DFT results

With r2SCAN, we obtain for Ti2Rh9Zn in P4/mmm, No. 123 an interband ε2 (0.5 eV) of 92, an interband ε2 (0.75 eV) of 64, an interband ε2 (1 eV) of 71, an interband ε2 (1.25 eV) of 59, an interband ε2 (1.5 eV) of 50 and an interband ε2 (2 eV) of 36.
Calculations on Mg4Pt2InSi in P-6m2, No. 187 with r2SCAN yield an interband ε2 (3 eV) of 10 and an interband ε2 (5 eV) of 6.9.
Calculations on SrRh6SbAs3 in P-6m2, No. 187 with r2SCAN yield an interband ε2 (3 eV) of 13 and an interband ε2 (5 eV) of 7.1.
Calculations on Ni3Zn7 in C2/m, No. 12 with r2SCAN yield an interband ε2 (0.5 eV) of 56, an interband ε2 (0.75 eV) of 23, an interband ε2 (1 eV) of 18, an interband ε2 (1.25 eV) of 12, an interband ε2 (1.5 eV) of 9.6 and an interband ε2 (2 eV) of 9.5.
Calculations on SrCoGa6 in P4/mmm with r2SCAN yield an interband ε2 (3 eV) of 19 and an interband ε2 (5 eV) of 7.2.
Calculations on La12InSi6 in Im-3, No. 204 with r2SCAN yield an interband ε2 (3 eV) of 10 and an interband ε2 (5 eV) of 6.6.
Calculations on Ti3PdZn2 in P4mm with r2SCAN yield an interband ε2 (3 eV) of 12 and an interband ε2 (5 eV) of 8.3.
With r2SCAN, we obtain for CrN in F-43m, No. 216 an interband ε2 (3 eV) of 8.2 and an interband ε2 (5 eV) of 3.5.
Calculations on CoTaTe5 in Cmcm, No. 63 with r2SCAN+rVV10 yield an interband ε2 (3 eV) of 12 and an interband ε2 (5 eV) of 8.1.
Calculations on Zr2NiP in P2_1/m, No. 11 with r2SCAN yield an interband ε2 (3 eV) of 14 and an interband ε2 (5 eV) of 12.
Calculations on Y3RhPd2 in Cmmm, No. 65 with r2SCAN yield an interband ε2 (0.5 eV) of 28, an interband ε2 (0.75 eV) of 19, an interband ε2 (1 eV) of 16, an interband ε2 (1.25 eV) of 16, an interband ε2 (1.5 eV) of 13 and an interband ε2 (2 eV) of 8.0.
With r2SCAN, we obtain for ScGaAl2 in P4/mmm, No. 123 an interband ε2 (0.5 eV) of 6.5, an interband ε2 (0.75 eV) of 9.8, an interband ε2 (1 eV) of 14, an interband ε2 (1.25 eV) of 15, an interband ε2 (1.5 eV) of 21 and an interband ε2 (2 eV) of 40.
With r2SCAN, we obtain for Y3Rh2IrZn3 in P-62m, No. 189 an interband ε2 (0.5 eV) of 55, an interband ε2 (0.75 eV) of 40, an interband ε2 (1 eV) of 46, an interband ε2 (1.25 eV) of 42, an interband ε2 (1.5 eV) of 27 and an interband ε2 (2 eV) of 20.
Calculations on ZrZnInGa in Pmmm, No. 47 with r2SCAN yield an interband ε2 (3 eV) of 18 and an interband ε2 (5 eV) of 13.
Calculations on LaNiSb2 in I4/mmm with r2SCAN yield an interband ε2 (3 eV) of 10 and an interband ε2 (5 eV) of 11.
Calculations on Mg8InSn4 in Pm-3m, No. 221 with r2SCAN yield an interband ε2 (0.5 eV) of 19, an interband ε2 (0.75 eV) of 25, an interband ε2 (1 eV) of 18, an interband ε2 (1.25 eV) of 14, an interband ε2 (1.5 eV) of 15 and an interband ε2 (2 eV) of 32.
With r2SCAN, we obtain for ZrNiGe in Pnma, No. 62 an interband ε2 (0.5 eV) of 29, an interband ε2 (0.75 eV) of 42, an interband ε2 (1 eV) of 42, an interband ε2 (1.25 eV) of 33, an interband ε2 (1.5 eV) of 25 and an interband ε2 (2 eV) of 21.
With r2SCAN, we obtain for Ti2Fe2Zn in Immm, No. 71 an interband ε2 (0.5 eV) of 66, an interband ε2 (0.75 eV) of 44, an interband ε2 (1 eV) of 32, an interband ε2 (1.25 eV) of 28, an interband ε2 (1.5 eV) of 26 and an interband ε2 (2 eV) of 22.
Calculations on Y5Pd4Au in P4/mmm, No. 123 with r2SCAN yield an interband ε2 (0.5 eV) of 26, an interband ε2 (0.75 eV) of 9.8, an interband ε2 (1 eV) of 7.1, an interband ε2 (1.25 eV) of 10, an interband ε2 (1.5 eV) of 11 and an interband ε2 (2 eV) of 6.1.
With r2SCAN, we obtain for Ru2Ir in Cm, No. 8 an interband ε2 (0.5 eV) of 74, an interband ε2 (0.75 eV) of 53, an interband ε2 (1 eV) of 45, an interband ε2 (1.25 eV) of 38, an interband ε2 (1.5 eV) of 43 and an interband ε2 (2 eV) of 48.
With r2SCAN, we obtain for Y2Ru3Pd in R-3m, No. 166 an interband ε2 (0.5 eV) of 54, an interband ε2 (0.75 eV) of 53, an interband ε2 (1 eV) of 63, an interband ε2 (1.25 eV) of 65, an interband ε2 (1.5 eV) of 51 and an interband ε2 (2 eV) of 33.
Calculations on Ti2TaIr in P4_2/mmc, No. 131 with r2SCAN yield an interband ε2 (0.5 eV) of 70, an interband ε2 (0.75 eV) of 58, an interband ε2 (1 eV) of 38, an interband ε2 (1.25 eV) of 36, an interband ε2 (1.5 eV) of 41 and an interband ε2 (2 eV) of 35.
Calculations on Y2InB2 in Cmmm with r2SCAN yield an interband ε2 (3 eV) of 11 and an interband ε2 (5 eV) of 6.6.
Calculations on MgIr2Ga in Fm-3m, No. 225 with r2SCAN yield an interband ε2 (3 eV) of 13 and an interband ε2 (5 eV) of 6.7.